Calculated properties

Q: What does LAK on r2SCAN geometries give for an O atom (bonded to 2 Ga and 1 Zn; 2.84 Å from the defect) at an O vacancy holding two H (charge +2; as one H on metal and a hydroxyl; the missing O was bonded to 1 In, 2 Ga and 1 Zn; nearest metals Zn at 1.8 Å, In at 2.0 Å, Ga at 2.4 Å, Ga at 2.8 Å and Ga at 3.2 Å) in In-Ga-Zn oxide (amorphous, 1:2:1 metal atomic ratio) (remark: such values missed their lab check; a learned potential made the glass; includes a lasting rearrangement of the glass)?
A: The electric quadrupole coupling constant C_Q of the O-17 nucleus is 5.42 MHz.

Task: estimate the r2SCAN result for an O atom (bonded to 3 In and 1 Zn at 1.99 to 2.30 Å) in low-density amorphous structure of InGaZnO4 at 5.53 grams per cubic centimetre (pristine, quenched model 8) (remark: such values missed their lab check; a learned potential made the glass).
Answer: electric quadrupole coupling constant C_Q of the O-17 nucleus -1.03 MHz and asymmetry ηQ of the quadrupole coupling tensor 0.55

Task: estimate the HSE06 on r2SCAN geometries result for an O atom (bonded to 2 In and 2 Ga; 3.05 Å from the defect) at interstitial H (charge +1; as a hydroxyl; nearest metals Ga at 2.5 Å, Ga at 2.5 Å, Ga at 2.7 Å, Ga at 3.3 Å and Ga at 3.5 Å) in amorphous indium gallium oxide with an atomic In:Ga ratio of 1:2 (remark: such values missed their lab check; a learned potential made the glass).
Answer: electric quadrupole coupling constant C_Q of the O-17 nucleus -2.90 MHz

Q: What does LAK on r2SCAN geometries give for an O atom (bonded to 2 In and 1 Ga; to 3 In and 1 Ga without the defect; 2.05 Å from the defect) at an O vacancy (charge 0; the missing O was bonded to 4 In; nearest metals In at 1.9 Å, In at 2.1 Å, In at 2.3 Å, In at 3.0 Å and Ga at 3.2 Å) in amorphous indium gallium oxide with an atomic In:Ga ratio of 3:1 (remark: such values missed their lab check; a learned potential made the glass; it may ionize in a larger cell)?
A: The electric quadrupole coupling constant C_Q of the O-17 nucleus is 2.93 MHz.

Task: estimate the LAK on r2SCAN geometries result for an O atom (bonded to 2 Ga and 1 Zn; 3.11 Å from the defect) at an O vacancy (charge 0; the missing O was bonded to 3 Ga; nearest metals Ga at 1.4 Å, Ga at 1.6 Å, Ga at 3.3 Å, Zn at 3.3 Å and Zn at 3.3 Å) in In-Ga-Zn oxide (amorphous, 1:3:2 metal atomic ratio) (remark: such values missed their lab check; a learned potential made the glass).
Answer: electric quadrupole coupling constant C_Q of the O-17 nucleus 3.76 MHz

Task: estimate the r2SCAN result for an O atom (bonded to 1 Ga and 3 Zn; 2.61 Å from the defect) at interstitial H (charge -1; as H on metal; nearest metals Zn at 1.6 Å, Zn at 1.7 Å, Ga at 2.3 Å, Zn at 2.8 Å and In at 3.1 Å) in In-Ga-Zn oxide (amorphous, 1:3:6 metal atomic ratio) (remark: such values missed their lab check; a learned potential made the glass; usually not the lowest form at this charge).
Answer: electric quadrupole coupling constant C_Q of the O-17 nucleus 2.93 MHz and asymmetry ηQ of the quadrupole coupling tensor 0.72

Task: estimate the r2SCAN result for an O atom (bonded to 1 In and 2 Zn; 3.39 Å from the defect) at an O vacancy (charge +2; the missing O was bonded to 1 In and 2 Zn; nearest metals In at 2.4 Å, Zn at 2.4 Å, Zn at 2.7 Å, In at 3.6 Å and In at 3.7 Å) in amorphous indium zinc oxide with an atomic In:Zn ratio of 5:1 (remark: such values missed their lab check; a learned potential made the glass).
Answer: electric quadrupole coupling constant C_Q of the O-17 nucleus 3.05 MHz and asymmetry ηQ of the quadrupole coupling tensor 0.14

Q: What does HSE06 on r2SCAN geometries give for an O atom (bonded to 1 In, 1 Ga and 2 Zn; 3.54 Å from the defect) at an O vacancy holding one H (charge -1; as H on metal; the missing O was bonded to 2 In and 2 Zn; nearest metals Zn at 1.9 Å, In at 2.1 Å, In at 2.1 Å, Zn at 2.5 Å and In at 3.2 Å) in In-Ga-Zn oxide (amorphous, 5:1:6 metal atomic ratio) (remark: such values missed their lab check; a learned potential made the glass; it may ionize in a larger cell; metals trap two of the electrons, and in HSE06 such forms are almost never as stable as charge +1)?
A: The electric quadrupole coupling constant C_Q of the O-17 nucleus is 2.53 MHz.